We ran r²SCAN+rVV10 on monoclinic (P21/c) ZrO2 with Ca on 6.25% of the cation sites and compensating vacancies on 3.12% of the O sites (clamped to the polar phase's (001) plane at 0% biaxial strain, in its own lowest orientation, one quasi-random Zr30Ca2O62 cell) (remark: not checked against measurements) and found that its mean static dielectric constant at fixed strain is 19.0, its static permittivity normal to the film at fixed strain, with its long axis along the film's normal and its twofold axis in the film's plane is 16.4, its ⟨ε∞⟩ is 4.75, its smallest principal component of the clamped static dielectric tensor is 16.2, its middle principal static relative permittivity at fixed strain is 20.1 and its maximum principal static dielectric constant, strain-clamped is 20.6. When tetragonal (P42/nmc) Hf0.5Zr0.5O2 with Al on 6.25% of the cation sites and F on 3.12% of the anion sites (stress-free, one quasi-random Hf15Zr15Al2O62F2 cell) is calculated with DFT (r2SCAN) (remark: the same calculation in r2SCAN+rVV10 missed its lab check; the tetragonal cell is distorted, and is tetragonal only on average), the mean static dielectric constant at fixed strain is 30.3, the smallest principal component of the clamped static dielectric tensor is 18.7, the middle principal static relative permittivity at fixed strain is 34.7 and the maximum principal static dielectric constant, strain-clamped is 37.5. When anatase TiO2:La,P (1 La and 1 P at Ti sites, 16-formula-unit cell) (lowest-energy configuration found, relaxed to zero stress, space group P1, parent anatase axes with a ≤ b, single domain at 0 K and constant strain) is calculated with DFT (PBEsol) (remark: the same calculation in r2SCAN+rVV10 missed its lab check; the cell is polar, so this may be a frozen ferroelectric's response), the average static permittivity ⟨εs⟩ is 43.5, the a-axis static dielectric constant is 47.3, the static permittivity εb is 54.5 and the static relative permittivity along the c axis is 28.5. We ran r²SCAN+rVV10 with PBEsol's Born charges and ε∞ on perovskite-phase BaTiO3 with 2 nitrogen substituted for oxygen and 1 oxygen vacancy for every 8 formula units (0 K clamped monodomain response, lowest-energy atomic arrangement found, zero-stress geometry in P1, axes apc ≤ bpc ≤ cpc) (remark: this method missed its lab check; functionals disagree over twofold along one direction; the cell is polar, so this may be a frozen ferroelectric's response) and found that its average static permittivity ⟨εs⟩ is 87.8, its a-axis static dielectric constant is 190, its static permittivity εb is 39.9 and its static relative permittivity along the c axis is 33.3. We ran DFT (r2SCAN) on the P21/c monoclinic phase of HfO2 with Lu dopants at 6.25% of cation sites and charge-neutralizing O vacancies at 1.56% of sites (epitaxial constraint: polar phase (111), biaxial strain 0%, orientation of lowest energy for this phase, 1 SQS, Hf30Lu2O63) (remark: not checked against measurements; the monoclinic phase is strongly distorted) and found that its mean static dielectric constant at fixed strain is 25.4, its static permittivity normal to the film at fixed strain, with its long axis at about 55° to the film's normal, its twofold axis at about 55° to the film's normal and the normal within its acute angle is 21.8, its ⟨ε∞⟩ is 4.48, its smallest principal component of the clamped static dielectric tensor is 15.6, its middle principal static relative permittivity at fixed strain is 22.8 and its maximum principal static dielectric constant, strain-clamped is 37.7. We ran DFT (LDA) on the P21/c monoclinic phase of Hf0.25Zr0.75O2 with La dopants at 12.5% of cation sites and charge-neutralizing O vacancies at 3.12% of sites (fully relaxed Zr21Hf7La4O62 supercell, one special quasi-random structure) and found that its mean static dielectric constant at fixed strain is 19.9, its smallest principal component of the clamped static dielectric tensor is 17.2, its middle principal static relative permittivity at fixed strain is 20.4 and its maximum principal static dielectric constant, strain-clamped is 22.0. When (Sc, Cl) co-doped anatase TiO2 (1 Sc_Ti + 1 Cl_O in 16 f.u.) (lowest-energy ordering found, zero-stress cell, space group Pm, a and b of the ideal anatase cell chosen so that a ≤ b, single domain at 0 K under fixed strain) is calculated with r²SCAN+rVV10 with PBEsol's Born charges and ε∞ (remark: this method missed its lab check; the cell is polar, so this may be a frozen ferroelectric's response), the average static permittivity ⟨εs⟩ is 50.8, the a-axis static dielectric constant is 55.9, the static permittivity εb is 70.5 and the static relative permittivity along the c axis is 26.0.